Computed values

## MgTiTeO6 [P-31c]
DFT-HSE06 results
computed minimum direct band gap: 4.29 eV
computed band gap with SOC: 4.24 eV
computed Eg^dir (with SOC): 4.29 eV

## LiTlY2S4 (lithium thallium yttrium sulfide) [Cmcm]
DFT-HSE06 results
computed minimum direct band gap: 2.65 eV
computed band gap with SOC: 2.31 eV
computed Eg^dir (with SOC): 2.63 eV